[PET-OMat-S (machine-learned potential)] YVS₆ (Pm), 2D sheet, 1-layer-thick film (remark: doubtful: it includes the strain energy of another functional's geometry): formation enthalpy = -0.83 eV/atom
[r2SCAN+D3(BJ)] WSeTe (P-3m1), 2D sheet, 1-layer-thick film: formation enthalpy = -0.22 eV/atom
[SevenNet-l3i5 (machine-learned potential)] ordered Hf₀.₅Zr₀.₂₅Ti₀.₂₅O₂ (C222): formation enthalpy = -3.36 eV/atom
[MACE-MPA-0 (machine-learned potential)] magnesium orthotellurate (R-3): formation enthalpy = -2.30 eV/atom
[rev-vdW-DF2] Ag₂Cr₃Se₆Te (P-62m) (remark: doubtful: it includes the strain energy of another functional's geometry): formation enthalpy = -0.25 eV/atom
[MACE-MPA-0 (machine-learned potential)] ordered ZnSn₀.₂₅Ge₀.₂₅Si₀.₅O₃ (R3): formation enthalpy = -1.92 eV/atom
[PBE] BiSb3Sn4O14 (R-3m): formation enthalpy = -1.32 eV/atom
[PBE] ordered Sn₀.₂₅Ge₀.₅Si₀.₂₅O₂ (C2) (remark: doubtful: it includes the strain energy of another functional's geometry): formation enthalpy = -1.76 eV/atom